With r2SCAN, we obtain for the (111) surface of TaH2 [Fm-3m] (15.6 Å film) a γ_surf of 1.07 J m⁻².

Calculations on Sn at the In position (11-fold site) in In3Pt2 [P-3m1] (1 out of 18) with r2SCAN yield a density of states N(E) averaged over approximately EF ± 0.4 eV of 0.241 states/eV per atom.

With HSE06, we obtain for the (101) surface plane of ε-dititanium nitride [P42/mnm] (d_slab = 5.1 Å) a density of states N(E) averaged over approximately EF ± 0.2 eV of 0.658 states/eV per atom.

Calculations on Ag substituting for Pd (site 3 of 3) in Y3Pd2Cu [P-3m1] (1 in 12) with HSE06 yield a substitution energy of 1.42 eV.

With PBEsol, we obtain for Ta8Au [C2/m] a cell volume per atom of 17.5 A^3/atom.

With r2SCAN, we obtain for a neutral Pd vacancy (next to 2 Nb, 8 Pd and 2 Sn) in NbPd6Sn [P4/mmm] (supercell of 32 atoms) an average outward breathing displacement of the defect's nearest neighbours of -0.041 angstrom and a maximum host-atom displacement of 0.091 angstrom.

Calculations on the (100) surface of WSi2C3 [Imm2] (6.1 Å film) with r2SCAN yield a γ_surf of 2.02 J m⁻².

With r2SCAN, we obtain for the (010) surface plane of Au2Mg3Zn4 [C2/m] (d_slab = 6.4 Å) an electron work function of 4.12 eV.

With r2SCAN+D3(BJ)+SOC, we obtain for the (010) surface of BaWN3 [C2/m] (5.8 Å film) (remark: doubtful: it includes the strain energy of another functional's geometry) a γ_surf of 1.05 J m⁻².

With HSEsol, we obtain for the (10-10) surface of Sc4Ni2ZnGa [R-3m] (6.6 Å film) (remark: doubtful: it includes the strain energy of another functional's geometry) a γ_surf of 1.60 J m⁻².

With r2SCAN+rVV10, we obtain for B20 AlPt [P213] a cell volume per atom of 14.4 A^3/atom.

Calculations on the (010) surface plane of CoSiZr [Pnma] (d_slab = 3.8 Å) with PBEsol yield a density of states N(E) averaged over approximately EF ± 0.2 eV of 1.098 states/eV per atom.

With SG4, we obtain for a film with its surfaces parallel to the (001) planes of AsRu6Ti5 (slab thickness of about 13 Å, surface indexed in the ordered cell) a density of states N(E) averaged over approximately EF ± 0.2 eV of 0.645 states/eV per atom.

With PBEsol, we obtain for ScBiGa4Al2N8 [Pm] (remark: doubtful) an electron effective mass of 0.65 mₑ.

With PET-OMAD-S (machine-learned potential), we obtain for the (100) surface plane of AuSn [Pnma] (d_slab = 4.3 Å) a γ_surf of 0.62 J m⁻².

Calculations on the (100) surface plane of MgMnSi [P4/nmm] (d_slab = 7.6 Å) with HSEsol (remark: doubtful: the result may owe much to the strain of another method's geometry) yield a largest local magnetic moment (spin contribution) of 3.703 μ_B.